First-principles data

Formula & Theory & Remark & H interstitial migration barrier along [1$\bar{1}$0] [eV] & H interstitial migration barrier along [11$\bar{2}$] [eV] \\
\hline
H diffusion along the symmetrical [1$\bar{1}$0] tilt boundary (Σ = 3, (111) boundary plane) in body-centred cubic W & DFT (PBEsol) & the same calculation in r2SCAN missed its lab check & 0.81 & 0.81 \\